Calculated properties

We ran r2SCAN+rVV10 on an N atom (bonded to 2 H and C, and to Ru of the surface) of intact adsorbed (3-aminopropyl)triethoxysilane on Ru(0001), with a quarter layer of O in hcp hollows (2×2) (coverage 0.57 per nm²) and found that its r(N-H) is 1.02 Å, its r(N-C) is 1.49 Å, its N(adsorbate)-Ru(surface) bond distance is 2.25 Å and its Δz above the uppermost heavy atom of the adsorbate-free surface is 1.1 Å.
We ran r2SCAN+rVV10 on a surface N atom (bonded to H and Si, and to Si of the adsorbate; donating an H bond to N; level with the adsorbate-free surface's top heavy atom) beside the adsorbed product of the step N-H* + SiI4 → N-SiI3* + HI on Si3N4(0001) (β phase, NH2: 6.0 nm⁻², NH: 6.0 nm⁻²) (areal coverage of 0.67 per square nanometer) (remark: the product may have lower forms) and found that its r(N-H) is 1.05 Å, its r(N-Si) is 1.75 Å, its bond length between surface N and adsorbate Si is 1.67 Å and its hydrogen-bond distance from the donated H to the N acceptor is 1.78 Å.
When an N atom (in C2H8NOSn; bonded to H, 2 C and Sn; donating an H bond to O) of the adsorbed product of the step (O)2Sn(NMe2)2* + H2O → (O)2Sn(NMe2)(OH)* + HNMe2 (earlier: Sn(NMe2)4 binds at O-H and loses NMe2 as HNMe2, then the grafted group loses NMe2 as HNMe2 to another O-H) on hydroxylated rutile SnO2(110) slab, 4.7 terminal OH and 4.7 μ-OH per nm² (areal coverage of 0.78 per square nanometer) is calculated with r2SCAN+rVV10 (remark: one NMe2 had taken a further hydrogen beforehand, which the equation doesn't show; the product may have lower forms), the r(N-H) is 1.03 Å, the r(N-C) is 1.48 Å, the r(N-Sn) is 2.23 Å, the hydrogen-bond distance from the donated H to the O acceptor is 1.73 Å and the Δz above the uppermost heavy atom of the adsorbate-free surface is 1.6 Å.
When an N atom (in NH2; bonded to 2 H, and to In of the surface) of the adsorbed product of the step NH3 → NH2* + H* (NH3 dissociates at a bond to H) on clean InP(110) surface (areal coverage of 0.68 per square nanometer) is calculated with r2SCAN+rVV10 (remark: the product may have lower forms), the r(N-H) is 1.02 Å, the N(adsorbate)-In(surface) bond distance is 2.07 Å and the Δz above the uppermost heavy atom of the adsorbate-free surface is 1.6 Å.
We ran r2SCAN+rVV10 on an N atom (in H5N2Si; bonded to H, N and Si) of the adsorbed product of the step O-SiH3* + N2H4 → O-SiH2(NHNH2)* + H2 (earlier: SiH3(NiPr2) binds at O-H and loses NiPr2 as HNiPr2) on α-cristobalite SiO2(101) with 4.9 single silanols per nm² (coverage 0.61 per nm²) (remark: the product may have lower forms) and found that its r(N-H) is 1.01 Å, its d(N–N) is 1.43 Å, its r(N-Si) is 1.71 Å and its Δz above the uppermost heavy atom of the adsorbate-free surface is 2.1 Å.
When a surface N atom (bonded to 2 H and Al, and to Zr of the adsorbate; donating an H bond to N; 0.1 Å above the adsorbate-free surface's top heavy atom) beside the adsorbed product of the step N-H* + ZrCp(NMe2)3 → N-Zr(C5H5)(NMe2)2* + HNMe2 on (10-10) surface of AlN with one NH2 group bound to each outermost aluminum atom and one hydrogen atom to each outermost nitrogen atom (areal coverage of 1.08 per square nanometer) is calculated with r2SCAN+rVV10 (remark: the product may have lower forms), the r(N-H) is 1.02 Å, the r(N-Al) is 1.87 Å, the bond length between surface N and adsorbate Zr is 2.53 Å and the hydrogen-bond distance from the donated H to the N acceptor is 2.18 Å.
When an N atom (bonded to 3 H, and to Hf of the surface; donating an H bond to F) of intact adsorbed NH3 on fluorinated (-111) surface of monoclinic HfO2 with 18.3 F atoms per nm² (areal coverage of 0.76 per square nanometer) is calculated with r2SCAN+rVV10 (remark: the surface is metastable, as it has a lower form; a bond of the surface opens), the r(N-H) is 1.02 Å, the N(adsorbate)-Hf(surface) bond distance is 2.36 Å, the hydrogen-bond distance from the donated H to the F acceptor is 1.90 Å and the Δz above the uppermost heavy atom of the adsorbate-free surface is 0.2 Å.